{"compound": "antiparallel bilayer of PtS2 with its upper layer shifted 1/6 of the cell's long diagonal from AbC CbA stacking", "system": "at +4% biaxial strain, sites lettered from the bottom, anions in capitals, AbC AcB is at 1/3", "method": "r2SCAN+rVV10", "remark": "not checked against measurements", "energy measured from that of the AbC AcB stacking sequence [meV per unit cell]": 84.08, "interlayer spacing d (between the facing atomic planes) [Å]": 3.346, "out-of-plane potential difference (top minus bottom, in vacuum) [mV]": 16.3}
{"compound": "stack of two oppositely oriented HfS2 monolayers halfway between the AbC AcB and AbC BaC arrangements", "system": "with +2% biaxial strain applied, stacking notation starts at the bottom, capitals mark anions", "method": "rev-vdW-DF2", "remark": "not checked against measurements; sensitive to the choice of valence shells", "energy measured from that of the AbC AcB stacking sequence [meV per unit cell]": 12.27, "interlayer spacing d (between the facing atomic planes) [Å]": 3.112}
{"compound": "an antiparallel bilayer of HfSe2 midway between AbC AcB and AbC BaC stacking", "system": "at +2% biaxial strain, sites lettered from the bottom, anions in capitals", "method": "LDA", "remark": "not checked against measurements", "energy measured from that of the AbC AcB stacking sequence [meV per unit cell]": 12.57, "interlayer spacing d (between the facing atomic planes) [Å]": 3.075}
{"compound": "antiparallel bilayer of HfS2 on ZrS2 midway between AbC AcB and AbC BaC stacking", "system": "stacking order: bottom → top, anions: uppercase, in-plane lattices: strained to match", "method": "LDA", "remark": "not checked against measurements", "energy measured from that of the AbC AcB stacking sequence [meV per unit cell]": 12.39, "interlayer spacing d (between the facing atomic planes) [Å]": 2.953, "out-of-plane potential difference (top minus bottom, in vacuum) [mV]": 32.3}
{"compound": "antiparallel bilayer of SnSe2 on HfSe2 midway between AbC AcB and AbC BaC stacking", "system": "stacking order: bottom → top, anions: uppercase, in-plane lattices: strained to match", "method": "HSE06-D3(BJ) on r2SCAN+rVV10 geometries", "remark": "not checked against measurements; sensitive to the layer spacing, which this method didn't relax", "energy measured from that of the AbC AcB stacking sequence [meV per unit cell]": 30.92}
{"compound": "AbC CbA-stacked bilayer PtSe2 with antiparallel layer orientation", "system": "with +4% biaxial strain applied, stacking notation starts at the bottom, capitals mark anions", "method": "rev-vdW-DF2", "remark": "not checked against measurements; sensitive to the choice of valence shells", "energy measured from that of the AbC AcB stacking sequence [meV per unit cell]": 165.76, "interlayer spacing d (between the facing atomic planes) [Å]": 3.697}
{"compound": "antiparallel bilayer of HfSe2 on ZrSe2 in AbC CbA stacking", "system": "stacking order: bottom → top, anions: uppercase, in-plane lattices: strained to match", "method": "rev-vdW-DF2", "remark": "not checked against measurements; sensitive to the choice of valence shells", "energy measured from that of the AbC AcB stacking sequence [meV per unit cell]": 69.85, "interlayer spacing d (between the facing atomic planes) [Å]": 3.595}
{"compound": "antiparallel bilayer of SnSe2 with its upper layer shifted 1/6 of the cell's long diagonal from AbC CbA stacking", "system": "at -2% biaxial strain, sites lettered from the bottom, anions in capitals, AbC AcB is at 1/3", "method": "r2SCAN+rVV10", "remark": "not checked against measurements", "energy measured from that of the AbC AcB stacking sequence [meV per unit cell]": 50.55, "interlayer spacing d (between the facing atomic planes) [Å]": 3.590, "out-of-plane potential difference (top minus bottom, in vacuum) [mV]": 3.8}
{"compound": "antiparallel bilayer of PtSe2 on HfSe2 with its upper layer shifted 7/12 of the cell's long diagonal from AbC CbA stacking", "system": "sites lettered from the bottom, anions in capitals, strained to a common lattice, AbC AcB is at 1/3", "method": "r2SCAN+rVV10", "remark": "not checked against measurements", "energy measured from that of the AbC AcB stacking sequence [meV per unit cell]": 21.99, "interlayer spacing d (between the facing atomic planes) [Å]": 3.223, "out-of-plane potential difference (top minus bottom, in vacuum) [mV]": -114.0}
{"compound": "antiparallel bilayer of PtSe2 on ZrS2 in AbC CbA stacking", "system": "stacking order: bottom → top, anions: uppercase, in-plane lattices: strained to match", "method": "rev-vdW-DF2", "remark": "not checked against measurements; sensitive to the choice of valence shells", "energy measured from that of the AbC AcB stacking sequence [meV per unit cell]": 76.11, "interlayer spacing d (between the facing atomic planes) [Å]": 3.548}